Calculated properties

HfTiCl8 [P2], zirconium substituting for titanium (ZrTi), on 1 of 4 sublattice sites
functional: PBE+D3(BJ)
substitution energy: -1.3 eV

fluorite SrF2 [Fm-3m], (110) surface, 6.0 Å thick film
functional: DFT-PBE
remark: doubtful
calculated energy gap: 5.8 eV